alpha-cristobalite silicon dioxide was studied in rSCAN, where its calculated E_gap equals 6.26 eV. As measured, SiO2 (amorphous, fused silica) has a band gap of 9.0 eV (298 K).
Within TPSS, HfNbTi2O8 [Pmmm] (at p = 4 GPa) is found to have a calculated E_gap of 0.00 eV.
Within HSE06@PBE, CsAlSeTe [Fmmm] is found to have a calculated E_gap of 2.90 eV.
Within PBE+D3, bismuth trichloride [Pm-3m] (-1% biaxial strain parallel to (001)) is found to have a calculated E_gap of 0.96 eV.
TaMoS2Se2 [P3m1] was studied in vdW-DF2, where its calculated E_gap equals 0.00 eV.
Within LDA, ThRu2Pb2 [I4/mmm] is found to have a calculated E_gap of 0.00 eV.
Within GW (G₀W₀@PBE), cinnabar-type mercuric telluride is found to have a calculated E_gap of 1.01 eV. In experiments on HgTe (F-43m), the band gap is 0.0 eV (300 K).
Within PBE, MoTaAs3 [C2/m] (+1% [100] uniaxial strain, lateral dimensions fixed) is found to have a calculated E_gap of 0.00 eV.
Within PBE0@PBE, Pb6OS5 [C2/m] is found to have a calculated E_gap of 1.20 eV.
LiHfAu2 [Fm-3m] (at p = 2 GPa) was studied in LAK, where its calculated E_gap equals 0.00 eV.
Within PBEsol, Hg6SSe3Te2 [P3m1] is found to have a calculated E_gap of 0.00 eV.
Within HSE06, Nb4CrN5 [C2/m] is found to have a calculated E_gap of 0.00 eV.